Computed values

formula	symmetry	system	functional	result
SrRu2Ga3	P6/mmm, no. 191	in the unit cell of CaRu2Ga3	OFR2	density of electronic states g(E) within roughly 0.2 eV on either side of the Fermi level 0.808 states/eV per atom
Hf3TiCN2	I4mm, no. 107	-	MACE-MPA-0 (machine-learned potential)	lowest Γ-point phonon frequency excluding acoustic modes (imaginary reported as negative) 124.4 1/cm